Formula & Case & Functional & Remark & d(Ti–H) [angstrom] & Shortest Ti–Si bond length [angstrom] & Maximum Ti–Si bond length [angstrom] \\
\hline
bare C54-phase TiSi2(001) & surface Ti atom (bonded to H and 8 Si; 0.1 Å below the adsorbate-free surface's top heavy atom) beside intact adsorbed acetone, adsorption density 0.64 nm⁻² & r2SCAN+rVV10 & the thin slab distorts; the surface is metastable, as it has a lower form & 2.15 & 2.51 & 2.98 \\